Q: What does r2SCAN+rVV10 give for Y-doped polar orthorhombic Hf0.25Zr0.75O2 (Pca2₁) with Y on 6.25% of cation sites and charge-compensating vacancies on 1.56% of O sites (stress-free, one quasi-random Zr23Hf7Y2O63 cell)?
A: The mean Born dynamical charge of Y is 3.98 e, the mean Born dynamical charge of Zr is 5.32 e, the mean Born dynamical charge of Hf is 5.22 e and the mean Born dynamical charge of O is -2.65 e.